First-principles data

compound & system & theory & remark & result \\
\hline
amorphous In-Ga-Zn-O (In:Ga:Zn = 4:2:3) & O atom (bonded to 1 In, 1 Ga and 1 Zn; 3.31 Å from the defect) at an O vacancy holding one H (charge +1; as H on metal; the missing O was bonded to 2 In and 1 Ga; nearest metals Ga at 1.7 Å, In at 2.2 Å, In at 2.3 Å, Zn at 2.7 Å and Zn at 3.5 Å) & r²SCAN & such values missed their lab check; a learned potential made the glass & ¹⁷O quadrupolar coupling constant C_Q 6.22 MHz; quadrupolar asymmetry 0.19 \\
TiN(111), with a full layer of O in the places of the next N, after adsorbing 9.7 F per nm² & reaction F(g) → F(surface), lateral cell area of 0.93 nm² & r2SCAN+rVV10 & not checked against measurements; a rebuilt layer, which a real surface needn't reach & integral reaction energy at this coverage, averaged from zero coverage -4.64 eV \\
gas-phase reaction SiF$_{3}$(OAc)⁻ → SiF$_{2}$(OAc) + F⁻ & - & ωB97M-V//ωB97X-D3(BJ) & not checked against measurements & dissociation energy D_0 4.01 eV \\
diamond (C) & Cl$_\text{i}$, in the q = -1 charge state & r2SCAN + T-matrix & not checked against measurements & resonant frequency of phonon–defect scattering 7.7 THz \\
H2 adsorbed on Al-terminated θ-CuAl2(001) precovered with 4.8 N(CH3)2 per nm² & 1.46 nm² cell & optB88-vdW//rev-vdW-DF2 & the same calculation in rev-vdW-DF2 missed its lab check on clean surfaces; the surface itself rearranges; the search may have missed a lower arrangement of the layer & adsorption energy ΔE$_{ads}$ (exothermic negative) -0.08 eV; adsorption energy relative to that on the clean surface (positive = destabilized) -0.02 eV \\
W substituting for Nb at a (11$\bar{2}$0)-oriented 180° domain wall in R3c LiNbO$_{3}$ & Y-type wall, q = +1, defect at (0.5, 0.5, 0.5) in the rhombohedral cell of the paraelectric parent, 82 Å² of wall per defect & LDA on r2SCAN+rVV10 geometries & not checked against measurements; uncorrected for its images' field, which can attract the wall & defect–domain-wall binding energy (positive = attractive) 0.027 eV; magnitude of the energy change of the defect from one domain to the other 0.006 eV \\
the reaction SiHF2* → SiHF* + F* on W(110) & - & rev-vdW-DF2 & this method missed its lab check & transition-state energy relative to the adsorbed reactant 0.29 eV \\
fcc Cs & relaxed using the r2SCAN functional & LAK + Boltzmann transport with a constant mean free path & the same calculation in r2SCAN missed its lab check & apparent Hall density at T = 295 K based on the magnitude of the average R$_{H}$ 0.825 ×10²² cm⁻³; Hall mobility per nm of mean free path at 295 K 2.39 cm²/(V s) \\
CH3N adsorbed on Al-terminated γ-TiAl(110) & - & rev-vdW-DF2 & - & minimum adsorbate–surface N–Al distance 2.08 Å; minimum adsorbate–surface N–Ti distance 2.10 Å; max. C-H bond length (adsorbate) 1.11 Å; C–N bond length in the adsorbate 1.49 Å \\
Ru(CH2CHCHCH2)(PhEt) adsorbed on Ru(0001) precovered with 10.1 H per nm² & 1.59 nm² cell, PhEt: ethylbenzene & rev-vdW-DF2 & the search may have missed a lower arrangement of the layer & net Bader charge of the adsorbate -0.28 e; ΔΦ$_{ads}$ -1.12 eV; highest harmonic wavenumber of the adsorbate 3115 cm⁻¹ \\
Σ35 (513)[11-2] symmetric tilt grain boundary in rock-salt TiC & - & PBEsol & not checked against measurements & E$_{GB}$ 2.336 J m-2 \\
amorphous In-Ga-Zn-O (In:Ga:Zn = 3:2:1) & In atom (bonded to 5 O; to 6 O without the defect; 3.15 Å from the defect) at interstitial H (charge +1; as a hydroxyl; nearest metals Ga at 2.4 Å, Zn at 2.5 Å, Ga at 3.1 Å, In at 3.2 Å and Zn at 3.7 Å) & HSE06 on r2SCAN geometries & such values missed their lab check, which had only other elements; a learned potential made the glass & ¹¹⁵In nuclear quadrupole coupling constant (C_Q) 250 MHz \\